DFT results

c-boron nitride, K interstitial defect (K_i)
functional: HSE06
remark: this charge state isn't settled
K–B nearest-neighbour bond length for charge -1: 1.79 Å